DFT results

Zr2CoNiGeSb [I212121] was studied in r²SCAN, where its mean atomic volume equals 18 Å3/atom.
Within PBEsol, orthorhombic Ca2AgN [#63] is found to have a mean atomic volume of 20 Å3/atom.